| Compound | Symmetry | System | Theory | Remark | Result |
|---|---|---|---|---|---|
| tetragonal Ba2MgAu4Zn3 | P-4m2 | - | r2SCAN | - | electronic DOS in a window of about ±0.4 eV centered on the Fermi energy 0.490 states/eV per atom |
| rhombohedral In3Te | R-3m | - | HSE06 | - | electronic DOS in a window of about ±0.4 eV centered on the Fermi energy 0.372 states/eV per atom |
| cubic LaCu7O12 | Im-3 | - | HSE06 | doubtful: the cells may be in different spin or electronic states, so their differences needn't come from the stated change | electronic DOS in a window of about ±0.4 eV centered on the Fermi energy 0.246 states/eV per atom |
| hexagonal molybdenum mononitride (MoN) | P63/mmc | substitutional Ce impurity at the Mo site (Ce_Mo) (site 1 of 2), site fraction 1/16 | PBEsol | - | electronic DOS in a window of about ±0.4 eV centered on the Fermi energy 0.415 states/eV per atom |
| trigonal Fe2Co3 | P3m1 | - | r2SCAN | - | electronic DOS in a window of about ±0.4 eV centered on the Fermi energy 0.865 states/eV per atom; spin polarization ratio near the Fermi energy -70.46 %; maximum site-projected spin moment 2.773 μ_B |
| rhombohedral Sc3ZrCo8 | R3m | substitutional Hf impurity at the Sc site (Hf_Sc) (next to 12 Co, 1 Sc and 3 Zr), site fraction 1/9 | r2SCAN+rVV10 | - | electronic DOS in a window of about ±0.4 eV centered on the Fermi energy 1.240 states/eV per atom |
| orthorhombic MgAg2TeSe4 | Imma | - | BLYP | - | electronic DOS in a window of about ±0.4 eV centered on the Fermi energy 0.344 states/eV per atom |
| Mn2PdNi9 | P4/mmm | - | r2SCAN | - | electronic DOS in a window of about ±0.4 eV centered on the Fermi energy 0.796 states/eV per atom; spin polarization ratio near the Fermi energy -52.75 %; maximum site-projected spin moment 3.585 μ_B |
| infinite-layer CaCuO2 | - | substitutional N impurity at the O site (N_O), site fraction 1/16 | r2SCAN+D4 | - | electronic DOS in a window of about ±0.4 eV centered on the Fermi energy 0.302 states/eV per atom |
| orthorhombic CeCoSi2 | Cmcm | substitutional Ga impurity at the Si site (Ga_Si) (3-fold site), site fraction 1/16 | HSE06 | - | electronic DOS in a window of about ±0.4 eV centered on the Fermi energy 0.556 states/eV per atom |
| hexagonal La2RhSi3 | P6/mmm | neutral Si-on-Rh antisite defect (Si_Rh), 24-atom supercell | r2SCAN+SOC | - | electronic DOS in a window of about ±0.4 eV centered on the Fermi energy 0.415 states/eV per atom |
| tetragonal La4RhPd | P4/mcc | neutral vacant Pd site (Va_Pd), 24-atom supercell | r2SCAN | - | electronic DOS in a window of about ±0.4 eV centered on the Fermi energy 1.175 states/eV per atom |